{"compound": "orthorhombic In2TeMoO8 (010) surface", "space_group": "Cmmm, #65", "system": "d_slab = 10.4 Å", "method": "r²SCAN", "remark": "doubtful: the gap is so narrow that the bands may be crossed or inverted", "calculated direct gap E_g,dir [eV]": 0.299}
{"compound": "monoclinic InSeO3F", "space_group": "P2_1/m, #11", "method": "HSE", "minimum nearest-neighbour distance [angstrom]": 1.669}
{"compound": "monoclinic Rb2CaZn2SeS3", "space_group": "Cm, #8", "method": "GGA-PBEsol", "electron effective mass [m_e]": 0.26}
{"compound": "HgZn2Se3", "space_group": "Cc", "system": "(010) surface, 18.5 Å film", "method": "HSE", "calculated direct gap E_g,dir [eV]": 1.738}